First-principles data

Formula  Case  Method  Minimum iron–hydroxide Wiberg bond index  Maximum Fe–OH Wiberg bond index  Fe–O(H2O) WBI
[Fe(OH)3(H2O)]⁻ anion in water  distorted tetrahedral, quintet  ωB97M-V/SMD//B3LYP-D4 with no outer waters  0.29  0.36  0.13